First-principles data

Q: What does DFT-PBEsol give for NbScSi (No. 129)?
A: The density of states within about 0.4 eV of the Fermi level is 0.786 states/eV per atom, the elastic constant C11 is 118.8 GPa, the elastic constant C12 is 167.1 GPa, the elastic constant C13 is 73.79 GPa, the elastic constant C33 is 253.9 GPa and the elastic constant C44 is 67.55 GPa.

Q: What does DFT-PBEsol give for silver on the copper site in CuPd₂La₂ (No. 12) (1 out of 6)?
A: The substitution energy is -0.21 eV.

Task: estimate the DFT-PBEsol result for the (100) surface plane of GaCo₃ (No. 139) (5.4 Å thick film).
Answer: work function 4.77 eV

Task: estimate the PET-MAD-S 1.6 (machine-learned potential) result for neutral interstitial niobium in NbZr₂Hf₂S₁₀ (No. 164) (vs. pure elements, 45 atoms/cell) (remark: doubtful: it includes the strain energy of another functional's geometry).
Answer: formation energy -0.28 eV